Simulation summary

Zn2GeSiAs4 [I-4] by DFT-HSE06 => calculated band gap 1.41 eV
Fe4Li8O11 [P1, triclinic] by PBE0 => calculated band gap 2.98 eV
zinc-blende CdS [F-43m, cubic] by DFT-HSE06 => calculated band gap 2.11 eV [measured: band gap 2.42 eV (sphalerite, 298 K)]
CsAg3Se2 [C2/m] by DFT-r2SCAN => calculated band gap 0.52 eV
CN2OSr2 [R-3m, rhombohedral] by DFT-HSE06 => calculated band gap 4.91 eV
Ca4OCl6 [P63mc] by DFT-HSE06 => calculated band gap 6.74 eV
Y4Zr3O12 [P-1] by evGW0 => calculated band gap 6.66 eV
AgCdCuSiTe4 [I-4, tetragonal] by DFT-HSE06 => calculated band gap 1.17 eV
O8SnZr3 [P-43m, cubic] by G0W0 with spin-orbit coupling => calculated band gap 6.07 eV
H5Li2Pt2 [Imma, orthorhombic] by DFT-r2SCAN => calculated band gap 0.00 eV
Cd2OS [I-42d, tetragonal] by DFT-HSE06 => calculated band gap 1.32 eV
telluronevskite (Bi3TeSe2) [P-3m1] by DFT-HSE06 => calculated band gap 0.00 eV